Computed values

According to r2SCAN, the (113) surface plane of V2FeSi (Ama2, #40) has a specific surface energy of 2.54 J m-2. According to r2SCAN, ScTa3C4 (Cmmm) has a B0 of 296 GPa. According to r2SCAN, the (101) surface plane of FeNi3Be2 (P4/mmm, #123) has a work function φ of 4.39 eV. At the r2SCAN level, BaCdP (C2/m, #12) shows a cell volume per atom of 29.6 Å3/atom.